Computed values

A Ga atom (bonded to 5 O; 3.73 Å from the defect) at an O vacancy (charge 0; the missing O was bonded to 1 Ga and 2 Zn; nearest metals Ga at 1.5 Å, Zn at 1.6 Å, Zn at 1.7 Å, Zn at 3.5 Å and Zn at 3.6 Å) in gallium zinc oxide (amorphous, 1 Ga per 1 Zn) was studied in HSE06 on r2SCAN geometries (remark: such values missed their lab check; a learned potential made the glass), where its quadrupole coupling C_Q of ⁷¹Ga equals 23.8 MHz.
Within DFT-r2SCAN, a Ga atom (bonded to 4 O; 3.21 Å from the defect) at interstitial H (charge -1; as H on metal; nearest metals In at 1.8 Å, In at 3.0 Å, Ga at 3.1 Å, Ga at 3.2 Å and Ga at 3.2 Å) in amorphous oxide with a metal composition of In:Ga:Zn = 1:4:1 (remark: such values missed their lab check; a learned potential made the glass; usually not the lowest form at this charge; includes a lasting rearrangement of the glass) is found to have a quadrupole coupling C_Q of ⁷¹Ga of 27.7 MHz and a field-gradient asymmetry η of 0.48.
Within r2SCAN with semicore states, a Ga atom (bonded to 4 O at 1.79 to 1.92 Å) in indium gallium oxide (amorphous, 1 In per 5 Ga) (melt-quench model no. 3, without defects) (remark: such values missed their lab check; a learned potential made the glass) is found to have a quadrupole coupling C_Q of ⁷¹Ga of 15.8 MHz.
Within LAK on r2SCAN geometries, a Ga atom (bonded to 5 O; 3.47 Å from the defect) at an O vacancy with two H 3.5 and 4.1 Å away (charge 0; as two H on metals; the missing O was bonded to 1 In and 2 Ga; the metals nearest to the vacant site are Ga at 2.0 Å, In at 2.0 Å, Ga at 2.3 Å, In at 3.0 Å and In at 3.5 Å) in indium gallium oxide (amorphous, 1 In per 2 Ga) (remark: such values missed their lab check; a learned potential made the glass) is found to have a quadrupole coupling C_Q of ⁷¹Ga of 14.3 MHz.
A Ga atom (bonded to 4 O; 2.87 Å from the defect) at interstitial H (charge -1; as H on metal; nearest metals In at 1.7 Å, Ga at 2.4 Å, Ga at 2.9 Å, In at 2.9 Å and In at 3.2 Å) in amorphous oxide with a metal composition of In:Ga:Zn = 3:1:1 was studied in DFT-r2SCAN (remark: such values missed their lab check; a learned potential made the glass; usually not the lowest form at this charge), where its quadrupole coupling C_Q of ⁷¹Ga equals -12.2 MHz and its field-gradient asymmetry η equals 0.52.
A Ga atom (bonded to 4 O; 2.33 Å from the defect) at interstitial H (charge -1; as H on metal; nearest metals Ga at 1.6 Å, Ga at 2.3 Å, Ga at 2.8 Å, Ga at 2.9 Å and Zn at 3.0 Å) in gallium zinc oxide (amorphous, 5 Ga per 1 Zn) was studied in DFT-r2SCAN (remark: such values missed their lab check; a learned potential made the glass; usually not the lowest form at this charge; the sign means little, as η is near 1), where its quadrupole coupling C_Q of ⁷¹Ga equals -10.8 MHz and its field-gradient asymmetry η equals 0.99.
Within DFT-r2SCAN, a Ga atom (bonded to 4 O; 3.87 Å from the defect) at an O vacancy holding one H (charge -1; as H on metal; the missing O was bonded to 3 Ga; nearest metals Ga at 1.7 Å, Ga at 1.8 Å, Ga at 2.2 Å, Zn at 2.9 Å and Ga at 3.1 Å) in gallium zinc oxide (amorphous, 2 Ga per 1 Zn) (remark: such values missed their lab check; a learned potential made the glass; metals trap two of the electrons) is found to have a quadrupole coupling C_Q of ⁷¹Ga of 21.4 MHz and a field-gradient asymmetry η of 0.60.
A Ga atom (bonded to 5 O; to 4 O without the defect; 3.24 Å from the defect) at an O vacancy (charge +2; the missing O was bonded to 3 Ga; nearest metals Ga at 1.9 Å, Ga at 2.2 Å, Ga at 2.9 Å, Ga at 3.0 Å and Ga at 3.2 Å) in amorphous-phase Ga2O3 was studied in LAK on r2SCAN geometries (remark: such values missed their lab check; a learned potential made the glass; includes a lasting rearrangement of the glass), where its quadrupole coupling C_Q of ⁷¹Ga equals -13.2 MHz.